First-principles data

Formula & Symmetry & Case & Method & Remark & Result \\
\hline
CoPrSi & P4/nmm, #129 & - & r²SCAN+rVV10 & - & net non-4f magnetic moment 0.00 μB per formula unit \\
stillwellite-type BaBPO₅ & - & - & DFT-r2SCAN & - & root-mean-square displacement of Ba along one axis at 0 K 0.037 Å; root-mean-square displacement of B along one axis at 0 K 0.051 Å; root-mean-square displacement of P along one axis at 0 K 0.041 Å; root-mean-square displacement of O along one axis at 0 K 0.059 Å \\
InSe2 & C2/m & - & r²SCAN + spin-orbit coupling & The undoped crystal's own electrons and holes change the coefficient by 10 μV/K or more up to 10¹⁸ per cm³ at 600 K and up to 10¹⁹ at 900 K, and the second set's often at heavier doping and lower temperature too. Those values, of which some even have their sign reversed, hang on the gap, and on giving electrons and holes the same relaxation time. r2SCAN usually makes a gap too narrow. HSE06 gives these bands a gap of 0.87 eV & S_undoped(300 K) with DOS scattering -856 μV K⁻¹; S_undoped(600 K) with DOS scattering -436 μV K⁻¹; S_undoped(900 K) with DOS scattering -289 μV K⁻¹ \\
SrNi3(CO3)4 & R32 & - & r²SCAN+U & - & avg. on-site spring constant k of Sr 153 N/m; avg. on-site spring constant k of Ni 184 N/m; avg. on-site spring constant k of C 891 N/m; avg. on-site spring constant k of O 410 N/m \\
Ag₃SbS₄ & I4̄2m, #121 & - & DFT-r2SCAN & - & root mean square atomic displacement (Ag, ∥ c, 298 K) 0.209 Å; rms vibrational amplitude of silver in a direction perpendicular to c at 298 K 0.226 Å; root mean square atomic displacement (Sb, ∥ c, 298 K) 0.115 Å; rms vibrational amplitude of antimony in a direction perpendicular to c at 298 K 0.114 Å; root mean square atomic displacement (S, ∥ c, 298 K) 0.158 Å; rms vibrational amplitude of sulfur in a direction perpendicular to c at 298 K 0.156 Å \\
SrCaS6 & C2 & - & r²SCAN + spin-orbit coupling & - & intrinsic electron or hole concentration at 600 K 2.9e+14 cm^-3; intrinsic electron or hole concentration at 900 K 4.3e+16 cm^-3 \\
BeCdTe₂ & I4̄2d, #122 & - & r²SCAN+rVV10 & without LO-TO splitting & maximum zone-center phonon frequency (no LO-TO splitting) 456 cm^-1 \\
Cu₂Mg₂Ba₃Sb₄ & P3̄m1, #164 & - & HSE06 + spin-orbit coupling & - & S_undoped(300 K) with DOS scattering 926 μV K⁻¹; S_undoped(600 K) with DOS scattering 465 μV K⁻¹; S_undoped(900 K) with DOS scattering 307 μV K⁻¹ \\
Cu₃Sr₂O₅ & Cmmm, #65 & T/K = 300 & DFT-r2SCAN & - & percentage ratio of third-order to harmonic forces under classical thermal sampling 19; % of heat-carrying phonon scattering from 4ph processes 6; percentage contribution of tunneling to thermal conductivity 6 \\
InSnAsSe & P3m1 & - & r²SCAN+rVV10 and r²SCAN & - & Fröhlich coupling constant α for electrons 0.131; electron polaron binding energy 3.3 meV; electron effective mass including polaronic renormalisation 0.13 mₑ; αh 0.190; Eb (hole polaron) 4.8 meV; hole polaron effective mass 0.22 mₑ \\
NZP-type CsHf₂P₃O₁₂ & - & - & DFT-r2SCAN & - & highest infrared-active longitudinal optical mode frequency 1210 cm^-1 \\
SrZn2N2 & P-3m1 & - & DFT-r2SCAN & - & energy above hull (E_hull) 0.0 meV atom⁻¹; cohesive energy of the solid 3.29 eV per atom; density 6.10 g cm⁻³ \\